Calculated properties

Within r2SCAN + a Boltzmann-Landauer line model, a polycrystalline fcc Au interconnect line with a 1 nm nonconducting liner (aspect ratio of 2, T = 295 K, totally diffuse walls, grain length matching line width) (remark: not checked against measurements; some of the line model's inputs missed their lab checks; the comparison may favor copper; the functionals differ widely on the bulk resistivity; the grain boundaries' resistance may not be converged; the grain boundaries' resistance may depend on the cell) is found to have a resistance relative to Cu (1 nm liner) for a 10 nm wide trench of 1.36, a resistance relative to Cu (1 nm liner) for a 20 nm wide trench of 1.41 and a resistance relative to Cu (1 nm liner) for a 50 nm wide trench of 1.51.